Calculated properties

crystal & case & method & remark & quadrupole coupling C_Q of ⁷¹Ga [MHz] \\
\hline
low-density a-InGaZnO4 model with ρ = 5.24 g·cm⁻³ & Ga atom (bonded to 4 O at 1.81 to 1.90 Å) (the lower in coupling of 2 such), sample 4, generated by quenching, no defect introduced & LAK on r2SCAN geometries & such values missed their lab check; a learned potential made the glass & 18.1 \\